First-principles data

* BaSrScTaO6 (I-4): r2SCAN density 6.69 g/cm³, energy above competing phases 12 meV/atom, cohesive energy 6.78 eV/atom
* LaP (Pm-3m): r2SCAN density 5.80 g/cm³, energy above competing phases 417 meV/atom, cohesive energy 5.06 eV/atom, states at Fermi level 0.22 per eV per atom [experimental value: LaP (Fm-3m): cohesive energy = 5.441 eV per atom (heats of formation); LaP (cubic, Fm-3m): density = 5.18 g/cm³]
* Na3Se4 (C2): r2SCAN+rVV10 density 3.75 g/cm³, energy above competing phases 42 meV/atom, cohesive energy 2.85 eV/atom
* BeGa<sub>2</sub>SnAs<sub>4</sub> (I-42m): r2SCAN density 5.23 g/cm³, cohesive energy 3.37 eV/atom
* BiInS2 (P63/mmc): r2SCAN+rVV10 density 6.35 g/cm³, energy above competing phases 30 meV/atom, cohesive energy 3.39 eV/atom, states at Fermi level 0.13 per eV per atom
* CdV<sub>2</sub>O<sub>6</sub> (Cmce): r2SCAN+D4 density 4.14 g/cm³ [experimental value: CdV2O6 (C2/m): density = 4280 kg/m³]
* In5Ga2 (Ibam): r2SCAN density 7.02 g/cm³, cohesive energy 2.48 eV/atom, states at Fermi level 0.42 per eV per atom
* Cu<sub>3</sub>VO<sub>4</sub> (I-42m): r2SCAN density 5.53 g/cm³, energy above competing phases 53 meV/atom, cohesive energy 4.81 eV/atom
* Ag<sub>3</sub>Au<sub>5</sub>S<sub>4</sub> (R-3m): r2SCAN density 9.56 g/cm³, energy above competing phases 3 meV/atom, cohesive energy 3.26 eV/atom
* 2H-SiC (P6<sub>3</sub>mc): r2SCAN+rVV10 density 3.23 g/cm³, energy above competing phases -319 meV/atom, cohesive energy 6.58 eV/atom [experimental value: density = 3.2 g/cm³ (2H wurtzite, single crystal, X-ray density, X-ray diffraction); SiC (phase not stated): cohesive energy = 6.15 eV per atom]
* YMnCo<sub>4</sub> (I-4m2): r2SCAN density 7.52 g/cm³, energy above competing phases 28 meV/atom, cohesive energy 4.48 eV/atom, states at Fermi level 0.77 per eV per atom
* zircon-type ScVO<sub>4</sub> (I4<sub>1</sub>/amd): r2SCAN density 3.78 g/cm³, energy above competing phases -55 meV/atom, cohesive energy 6.48 eV/atom [experimental value: density = 3600 kg/m³]